Computed values

vacancy-ordered double perovskite K2PdCl6 (space group Fm-3m), (110) face
functional: r2SCAN+rVV10
specific surface energy: 0.23 J m-2